Simulation summary

DFT-PBEsol gives h-BN-like GaN with 41.7% Sc substitution on the cation sublattice, layers constrained to be planar (on a wurtzite-phase (0001) template at 0% epitaxial strain, single quasirandom Ga28Sc20N48 supercell) (remark: not checked against measurements) a cell parameter a of 3.331 Å and a c of 4.763 Å.
DFT (LDA) gives the perovskite modification of BaSnO3 (I4/mcm phase, (001) film, biaxial strain of 0%, a ≤ b in pseudocubic notation) (remark: not checked against measurements; its symmetry isn't settled) a lattice parameter along the a axis of 4.085 Å, a unit-cell dimension b of 4.085 Å, a lattice constant c of 4.084 Å, a formula unit volume V_fu of 68.16 Å³ and an average M–X–M angle between connected octahedra of 176.9 °.
r2SCAN+rVV10 predicts that planar-constrained hexagonal h-GaN with 16.7% of the cations replaced by Mg and 16.7% by Si (zero stress, one Ga32Mg8Si8N48 special quasirandom structure (SQS)) (remark: not checked against measurements) has a cell parameter a of 3.309 Å and a c of 4.524 Å.
DFT-r2SCAN gives wurtzite GaN co-doped with Zn on 4.17% of cation sites and O on 4.17% of anion sites (zero stress, one Ga46Zn2N46O2 special quasirandom structure (SQS)) (remark: not checked against measurements) a cell parameter a of 3.187 Å and a c of 5.188 Å.
r2SCAN+rVV10 predicts that wurtzite AlN with Gd on 16.7% of the cation sites ((0001) film at -3% biaxial strain, one quasi-random Al40Gd8N48 cell) (remark: not checked against measurements) has a cell parameter a of 3.131 Å and a c of 5.220 Å.
r2SCAN+rVV10 predicts that rutile TiO2 with 1 La for Ti and 1 interstitial Li in 8 formula units (lowest arrangement found, stress-free, space group P1, the ideal rutile cell's axes a ≤ b) (remark: not checked against measurements; the rutile cell is partly reconstructed) has a lattice parameter along the a axis of 4.891 Å, a unit-cell dimension b of 4.987 Å, a lattice constant c of 3.023 Å, a formula unit volume V_fu of 36.44 Å³ and a max. cell-angle deviation from 90° of 8.6 °.
r2SCAN+rVV10 predicts that h-BN-like Al0.75Sc0.25N with 8.33% B substitution on the cation sublattice, layers constrained to be planar (on a wurtzite-phase (0001) template at +2% epitaxial strain, single quasirandom Al32Sc12B4N48 supercell) (remark: not checked against measurements) has a cell parameter a of 3.270 Å and a c of 4.451 Å.
r2SCAN+rVV10 gives (Mg, Hf)-codoped GaN in the rocksalt structure (4.17% and 4.17% of cation sites, respectively) (zero stress, one Ga44Mg2Hf2N48 special quasirandom structure (SQS)) (remark: not checked against measurements) a cell parameter a of 4.234 Å.
DFT-PBEsol gives rutile TiO2 with 2 Ti replaced by Y and 1 oxygen vacancy in a supercell of 8 formula units (most stable configuration found, (110)-oriented film, -2% in-plane biaxial strain, Cm symmetry, axes of the ideal rutile cell, a ≤ b) (remark: not checked against measurements; for one orientation of the dopants; its symmetry isn't settled) a lattice parameter along the a axis of 4.783 Å, a unit-cell dimension b of 4.801 Å, a lattice constant c of 3.064 Å, a formula unit volume V_fu of 34.74 Å³ and a max. cell-angle deviation from 90° of 9.1 °.
r2SCAN+rVV10 predicts that Ce-doped polar orthorhombic Hf0.5Zr0.5O2 (Pca2₁) with Ce on 6.25% of cation sites ((111) film, in-plane biaxial strain +3%, a single quasi-random Hf15Zr15Ce2O64 configuration) (remark: not checked against measurements) has a cell parameter a of 5.340 Å, a cell length b of 5.137 Å and a c of 5.141 Å.
DFT (LDA) predicts that polar o-Hf0.5Zr0.5O2 with 6.25% of the cations replaced by Mg and 3.12% of the O sites left vacant as compensation (zero stress, one Hf15Zr15Mg2O62 special quasirandom structure (SQS)) (remark: not checked against measurements) has a cell parameter a of 5.167 Å, a cell length b of 5.002 Å and a c of 5.030 Å.
DFT-PBEsol gives germanium-doped, cation-deficient Zn0.67Mg0.33O, hexagonal BN-like polymorph with planarity enforced, 2.08% dopant and 2.08% compensating vacancies on cation sites (zero stress, one Zn30Mg16GeO48 special quasirandom structure (SQS)) (remark: not checked against measurements) a cell parameter a of 3.444 Å and a c of 4.355 Å.